First-principles data

Y5ScN6 [C2/m] by GLLB-SC (remark: doubtful) => electron effective mass 0.29 m₀
NiIrY2 [Fm-3m], neutral V_Y, 32-atom cell by DFT (PBEsol) => electronic density of states near the Fermi level (within about 0.4 eV) 0.507 states/eV per atom
Y3PtIn3Sn2 [P-62m], (10-10) surface, 13.0 Å film by r2SCAN+D3(BJ)-ATM => electronic density of states near the Fermi level (within about 0.2 eV) 0.323 states/eV per atom
NbTaCu6Se8 [I-4m2], Sb_Se (next to 3 Cu and 1 Ta), 1 in 16 by DFT (PBEsol) (remark: doubtful) => net spin magnetic moment per cell 0.075 Bohr magnetons, maximum local spin moment 0.009 Bohr magnetons
InAg5Au6 (001) surface [Immm], 6.1 Å film by r2SCAN meta-GGA => electronic density of states near the Fermi level (within about 0.2 eV) 0.358 states/eV per atom
γ-Ti3O5, Ru_Ti (site 2 of 2), 1 in 12 by HISS => net spin magnetic moment per cell 6 Bohr magnetons, maximum local spin moment 0.721 Bohr magnetons
NiCuF6 [R-3] by DFT (PBEsol) => elastic modulus C13 43.55 GPa, elastic modulus C33 125.6 GPa, elastic modulus C44 45.52 GPa, maximum local spin moment 0.767 Bohr magnetons, VRH Poisson's ratio 0.203, longitudinal wave velocity of the polycrystalline aggregate 4.533 km/s
Al8RhIr2 [Immm] by DFT-LDA => electronic density of states near the Fermi level (within about 0.4 eV) 0.263 states/eV per atom
Pt3Mg4 (0001) surface [R-3m], 14.1 Å film by DFT (PBEsol) (remark: doubtful) => electronic density of states near the Fermi level (within about 0.2 eV) 0.352 states/eV per atom
AlTi4Sb (110) surface [C2/m], 6.8 Å film by HSE06 hybrid DFT => electronic density of states near the Fermi level (within about 0.2 eV) 0.625 states/eV per atom
Al3Co2RhHf3 [P-62m] by DFT (PBEsol) (remark: without LO-TO splitting) => ω_max(Γ) 362 1/cm
MnTi2Te6 [P-3m1], neutral Mn_Ti, 36-atom cell, from the pure elements by DFT-LDA (remark: doubtful: it includes the strain energy of another functional's geometry) => ΔEf 2.06 eV